1. a-InGaZnO$_{4}$ at a low density of 5.24 g/cm³, Ga atom (bonded to 4 O; 3.49 Å from the defect) at an O vacancy holding one H (charge -1; as H on metal; the missing O was bonded to 2 Ga and 1 Zn; nearest metals Ga at 1.8 Å, Ga at 1.9 Å, Zn at 2.4 Å, Zn at 3.1 Å and Zn at 3.3 Å): DFT (r2SCAN) (remark: such values missed their lab check; a learned potential made the glass; metals trap two of the electrons, and in HSE06 such forms are almost never as stable as charge +1) ⁷¹Ga quadrupolar coupling constant C_Q 21.9 MHz, EFG tensor asymmetry 0.62